| formula | system | functional | breaking molybdenum–carbon bond distance [angstrom] | order of the breaking molybdenum-carbon bond from Mayer analysis | breaking hydrogen–oxygen bond distance [angstrom] | order of the breaking hydrogen-oxygen bond from Mayer analysis | distance between the Mo and O atoms of the bond being made [angstrom] | Mayer bond order of the forming Mo-O bond |
|---|---|---|---|---|---|---|---|---|
| transition state of the gas-phase protolysis MoCp2Cl2 + HCOOH → Mo(HCOO)CpCl2 + CpH | along the triplet reaction path | ωB97X-D3(BJ) | 2.38 | 0.89 | 1.26 | 0.43 | 2.08 | 0.48 |